Calculated properties

[GGA-PBE] C16 Zr2Ni in I4/mcm: D(E) averaged from about 0.2 eV below to about 0.2 eV above EF = 1.081 states/eV per atom
[PET-OMat-S (machine-learned potential)] HfNbV2O8 in Pmmm (remark: doubtful: the cell and its end members may not have kept one structure): energy of mixing ΔE_mix (reference states: HfV3O8 and HfNb3O8, both in space group Pmmm) = -67.44 meV per atom